Task: estimate the optB86b-vdW result for rhombohedral Bi4Po3 in R-3m.
Answer: volume 36.0 A^3/atom

Task: estimate the GGA-PBEsol result for TbCd in Pm-3m.
Answer: direction-averaged CLTE (PBEsol, full QHA, T = 300 K) 12.2 ×10⁻⁶ K⁻¹, degree of cancellation of the positive part of the thermal expansion by negative-γ phonon modes at 300 K with the PBEsol functional 5 % and PBEsol thermal expansion mismatch with 21 × 10⁻⁶/K (average linear coefficient at 300 K) 9.6 ×10⁻⁶ K⁻¹

Q: What does HSE give for NaCu3TiSe4 in P-43m?
A: The calculated direct band gap is 2.80 eV, the density is 4.65 g/cc and the energy relative to competing phases is -20 meV atom⁻¹.

Q: What does r²SCAN give for BaY2S4 in Pnma?
A: The net magnetization is 0.00 μB per atom.

Task: estimate the r2SCAN+rVV10 result for CuTaTe5 in I-4.
Answer: formation enthalpy -0.05 eV atom⁻¹

Q: What does r2SCAN+rVV10 give for triclinic ZnP5S3 in P-1?
A: The density is 2.84 g/cc, the energy relative to competing phases is 27 meV atom⁻¹ and the atomization energy per atom is 3.45 eV atom⁻¹.

Task: estimate the r2SCAN, of the electrons alone result for orthorhombic Lu2Se2ClF in Cmcm.
Answer: birefringence Δn 0.525 and index of refraction (n) 2.162

Q: What does r²SCAN give for orthorhombic BaGe in Cmcm?
A: The density is 5.27 g/cc, the energy relative to competing phases is -30 meV atom⁻¹, the atomization energy per atom is 3.67 eV atom⁻¹ and the density of states at the Fermi level is 0.23 per eV per atom.

Task: estimate the HSE result for BiCl in C2/m.
Answer: calculated band gap 1.01 eV

Q: What does r2SCAN, from the Fermi surface give for orthorhombic YAlC in Cmcm?
A: The mean free-carrier plasma frequency ω_pl is 2.76 eV.

Task: estimate the r²SCAN result for orthorhombic Li2Mo3Ir15 in Cmmm.
Answer: density 18.79 g/cc, energy relative to competing phases 18 meV atom⁻¹, atomization energy per atom 6.62 eV atom⁻¹ and density of states at the Fermi level 0.63 per eV per atom

Task: estimate the r2SCAN+rVV10 with independent particles and HSE06's gap, at long wavelengths result for tetragonal SrCuSeF in P4/nmm.
Answer: static birefringence Δn (IPA) 0.133 and independent-particle refractive index in the long-wavelength limit 2.31